Calculated properties

[r2SCAN] GeAs (R-3): shear modulus μ = 16 GPa, elastic modulus = 38 GPa
[r2SCAN] Ca4Cd3ZnHf8O24 (P-1), (001) surface: surface energy = 0.51 J/m^2